Calculated properties

Within PBEsol on HSE06 bands+SOC, Cd2STe (P-4m2) is found to have a hole mobility within the (001) plane at 300 K of 142.1 cm²/(V s), a μ$_h$,c (300 K) of 57.95 cm²/(V s), a 300 K average hole mobility in the plane of the applied strain of 142.1 cm²/(V s) and a hole mobility perpendicular to the strained plane at 300 K of 57.95 cm²/(V s). ZnSiN$_2$ (R3m) was studied in PBEsol on HSE06 bands+SOC, where its hole mobility within the (001) plane at 300 K equals 70.45 cm²/(V s), its μ$_h$,c (300 K) equals 11.68 cm²/(V s), its 300 K average hole mobility in the plane of the applied strain equals 41.06 cm²/(V s) and its hole mobility perpendicular to the strained plane at 300 K equals 70.45 cm²/(V s). As measured, ZnS (phase not stated) has a hole mobility of 10 cm²/(V s) (single crystal, 300 K) and a hole mobility of 10 cm²/(V s) (300 K, high purity). 2H-ZnS was studied in PBEsol on HSE06 bands+SOC, where its hole mobility within the (001) plane at 300 K equals 46.04 cm²/(V s), its μ$_h$,c (300 K) equals 30.83 cm²/(V s), its 300 K average hole mobility in the plane of the applied strain equals 46.04 cm²/(V s) and its hole mobility perpendicular to the strained plane at 300 K equals 30.83 cm²/(V s). In the lab, AlN (P63mc) shows a hole mobility of 14 cm²/(V s) (wurtzite, 300 K, intrinsic) and a hole mobility of 14 cm²/(V s) (wurtzite, highest value). wurtzite AlN was studied in PBEsol on HSE06 bands+SOC, where its hole mobility within the (001) plane at 300 K equals 26.85 cm²/(V s), its μ$_h$,c (300 K) equals 153.9 cm²/(V s), its 300 K average hole mobility in the plane of the applied strain equals 90.38 cm²/(V s) and its hole mobility perpendicular to the strained plane at 300 K equals 26.85 cm²/(V s).